Simulation summary

MACE-MPA-0 (machine-learned potential) gives Lu replacing La (Lu_La) (site 1 of 2) in ordered LaTa0.5Nb0.5O4 (#3) (1 in 4) a substitution energy of 0.2 eV. PET-OMat-S (machine-learned potential) predicts that Al substituting for Zn in SrLa3Zn2 (P4/mmm) (1 in 8) has a substitution energy of -0.1 eV. r²SCAN predicts that Sc substituting for W (next to 6 Se) in W3MoSe3Te5 (P3m1) (1 in 9) (remark: doubtful: it includes the strain energy of another functional's geometry) has a substitution energy of -2.0 eV. GGA-PBEsol gives H replacing O (H_O) in La3BiO (#166) (1 in 9) a substitution energy of 5.2 eV. GGA-PBEsol gives Ni substituting for Cr in AgCrTiS4 (P2/m) (1 in 4) a substitution energy of 1.3 eV. GGA-PBEsol predicts that As substituting for Si (site 4 of 7) in SnSi7 (Pmm2) (1 in 28) has a substitution energy of 0.4 eV. HSE predicts that Sn replacing Al (Sn_Al) (site 3 of 4) in Ti3Al7 (#2) (1 in 21) has a substitution energy of 0.8 eV. GGA-PBEsol predicts that Mn substituting for Cr in Cr2Hf2C3 (P-1) (1 in 10) has a substitution energy of 0.1 eV. HSE gives Hf replacing Sc (Hf_Sc) (8-fold site) in YSc4Ir5 (#123) (1 in 16) (remark: doubtful: it includes the strain energy of another functional's geometry) a substitution energy of 0.1 eV. GGA-PBEsol gives Sb replacing P (Sb_P) (site 3 of 4) in AlB3P4 (#160) (1 in 16) a substitution energy of 1.8 eV. r²SCAN predicts that Se replacing O (Se_O) (4-fold site) in orthorhombic perovskite YGaO3 (1 in 24) has a substitution energy of 6.1 eV. r²SCAN gives Cd replacing Au (Cd_Au) in MnPd9Au2 (#123) (1 in 8) a substitution energy of -1.0 eV.